[rVV10] vanadium manganese selenide VMnSe5 in P2_1/m, #11, same cell size and shape as NbMnSe5: net magnetization = 0.57 μ_B/atom
[HSE06 hybrid DFT] Ni5Co2Pt4 intermetallic in Cm, #8: net magnetization = 0.90 μ_B/atom
[v2-sregTM] iron palladium platinum telluride Fe2PdPtTe8 in C2/m, #12, (001) plane strained biaxially by +1%: net magnetization = 0.17 μ_B/atom
[GGA-PBEsol] terbium manganese antimonide TbMnSb2 in P4/nmm, #129, (001) plane strained biaxially by +1.2%: net magnetization = 1.44 μ_B/atom
[PBEsol+U] gadolinium oxytelluride in I4/mmm, #139: net magnetization = 2.80 μ_B/atom
[MS1] HgMn6S7 in I-4m2: net magnetization = 2.14 μ_B/atom
[r2SCAN meta-GGA] RuNi8 in I4/mmm: net magnetization = 0.83 μ_B/atom
[DFT-LDA] vanadium(IV) selenide in P4_2/mnm, #136: net magnetization = 0.00 μ_B/atom
[r2SCAN meta-GGA] Fe7Ni2 in P-31m: net magnetization = 2.36 μ_B/atom
[DFT-LDA] Hf3ZrCu4 intermetallic in P4/mmm, #123 (remark: doubtful): net magnetization = 0.00 μ_B/atom
[r2SCAN meta-GGA] PuCo2 intermetallic in Fd-3m, #227 (remark: doubtful: the run may have ended in a false, metastable or unconverged electronic or spin state): net magnetization = 2.24 μ_B/atom
[mTASK] manganese tin chloride MnSnCl6 in P312, #149 (remark: not the ground state): net magnetization = 0.63 μ_B/atom